## InGaZnO4 (amorphous, quench rate = 3 K/ps), Zn atom (bonded to 4 O at 1.89 to 2.11 Å), defect-free quenched configuration #6
HSE06 on r2SCAN geometries results
remark: such values missed their lab check; a learned potential made the glass; the sign means little, as η is near 1
⁶⁷Zn quadrupole coupling constant (C_Q): -28.2 MHz

## bare MgO(100), ligand transfer O* + SiF4 → O-SiF3* + F*, which hands F to a top Mg atom (originally bonded to 5 O), 1.41 nm² cell
RPBE//r2SCAN+rVV10 results
remark: not checked against measurements; includes a rearrangement of the surface
reaction energy relative to the separated reactants: 0.76 eV

## β-Ga2O3, magnesium-nitrogen pair (Mg_Ga–N_O), charge +3, at a 6-fold site of Ga and a 3-fold site of O, C1 symmetry, local vibrational mode: the highest of 2
r2SCAN results
fraction of the mode's kinetic energy localized on the defect's N atom: 0.58
mode kinetic energy fraction on O at 1.35 Å from the defect's N: 0.24
mode kinetic energy fraction on O at 1.36 Å from the defect's N: 0.18

## AlPt (P2_13), self-supporting film (orientation (100), thickness 4.88 nm), 40-atomic-layer slab, Al/Pt termination on both sides, each cut 0.92 Å above the adjacent Al/Pt layer
PBEsol on rescaled r2SCAN geometries results
g(E_F), electronic density of states per atom at the Fermi level: 0.131 states/(eV atom)

## GaN, lithium-silicon pair (Li_Ga–Si_Ga), charge 0, spin 1/2, about Cs symmetry, nucleus: Ga with 4 N at 1.93 to 1.95 Å, 1.94 Å from the atom with the most spin
PBEsol on HSE06 geometries results
remark: the isotropic part lacks core polarization
isotropic hyperfine parameter a(⁶⁹Ga): -67.7 MHz
b(⁶⁹Ga) (axial hf term, A∥ = a + 2b): -1.73 MHz

## Ge(100)-(2×1), with one SH and one H on each dimer, and every SH on the same side of the row, surface S atom (bonded to Ge, and to Zn of the adsorbate; 0.1 Å below the adsorbate-free surface's top heavy atom) beside the adsorbed product of the step S-H* + ZnEt2 → S-ZnEt* + C2H6, coverage 0.78 per nm²
r2SCAN on r2SCAN+rVV10 geometries results
remark: the product may have lower forms
Bader charge on S in the ground state: -0.84 e
final-state Bader charge of S, including the core-hole charge: -0.52 e

## gaseous BMe2(OAc), name: (acetato)dimethylborane
binary-encounter-Bethe (BEB) theory on G0W0 levels//ωB97X-D3(BJ) results
remark: this method missed its lab check
maximum total electron ionization cross section σ_max: 15.8 Å²

## SiH2Cl2* → SiH2Cl* + Cl* on Si-terminated NiSi2(111) with 8.7 Cl nm⁻² preadsorbed, 1.15 nm² of surface per periodic cell
r2SCAN+rVV10//rev-vdW-DF2 results
remark: the same calculation in rev-vdW-DF2 missed its lab check on clean surfaces' barriers; the barrier may be too high, as the path starts above the reactants' lowest state; the surface itself rearranges; the layer rearranges into a higher form than its reference, and a lower one may exist
transition-state energy relative to the gas-phase reactant: 3.10 eV